Simulation summary

crystal & symmetry & case & method & remark & result \\
\hline
ordered Hg$_{0.2}$Zn$_{0.8}$S & No. 160 & Cl$_{S}$ (site 3 of 5), doped with 20% chlorine & DFT (LDA) & - & calculated gap between filled and empty levels 0.000 eV \\
(010) AgCu$_2$Sn surface & No. 11 & 8.7 Å thick layer & PBE+D3(BJ) & doubtful: it includes the strain energy of another functional's geometry & surface energy 1.2 J/m2 \\